HSE06-D3(BJ)//r2SCAN+rVV10 gives the etch step (*NH)2(*O)SiF + HF(g) + H2O(g) → (*NH)(*O)SiF2···*NH2 + H2O(g) (HF adding across the Si-N back bond, with H2O as the proton's relay; NH in place of two of the site's O neighbours) on α-cristobalite SiO2(101) with 4.9 ≡Si-OH per nm² (one OH per surface Si bearing it) (1.63 nm² surface cell) (remark: not checked against measurements) a co-adsorption energy of both molecules before reaction (negative if bound) of -1.21 eV, a reaction energy (from the separated reactants to the separated products) of -0.29 eV, a reaction energy (from the separated reactants to the separated products, at the best site found) of -0.43 eV and a reaction energy (from the separated reactants to the adsorbed products, before desorption) of -0.83 eV.